* bare TiN(100) versus amorphous SiO$_2$ with 4.1 OH per nm², initial uptake of tricarbonyl(cycloheptatriene)molybdenum after the inhibitor butanethiol (100 Pa; a full layer wherever it stays), precursor at 10 Pa: transition-state theory on rev-vdW-DF2//r2SCAN+rVV10 (no better than guessing on published processes) (remark: this method missed its lab check on sticking probabilities; first steps on ideal surfaces, not a film's selectivity; one patch of a glass that a learned potential made; the limits are for a further step that takes 1 s or no time; the slab has a lower form; this approach missed its lab check on selectivity; uptake on SiO2 may be too low; uptake on TiN(100) may be too low) lower limit of log10 of the uptake rate on TiN(100) over that on SiO$_2$ at 150 °C -64.3, lower limit of log10 of the uptake rate on TiN(100) over that on SiO$_2$ at 250 °C -52.4, lower limit of log10 of the uptake rate on TiN(100) over that on SiO$_2$ at 350 °C -44.2, upper bound of the log10 uptake-rate ratio of TiN(100) to SiO$_2$ at 150 °C -62.6, upper bound of the log10 uptake-rate ratio of TiN(100) to SiO$_2$ at 250 °C -48.5, upper bound of the log10 uptake-rate ratio of TiN(100) to SiO$_2$ at 350 °C -39.0